Computed values

* amorphous InGaZnO4 (cooled at 270 K/ps), Zn atom (bonded to 4 O and 1 H; to 5 O without the defect; 1.70 Å from the defect) at an O vacancy holding two H (charge +2; as one H on metal and a hydroxyl; the missing O was bonded to 2 In and 2 Zn; nearest metals Zn at 1.7 Å, Zn at 1.9 Å, In at 2.9 Å, In at 3.4 Å and Ga at 3.5 Å): HSE06 on r2SCAN geometries (remark: such values missed their lab check; a learned potential made the glass; includes a lasting rearrangement of the glass) quadrupole coupling C_Q of ⁶⁷Zn -14.4 MHz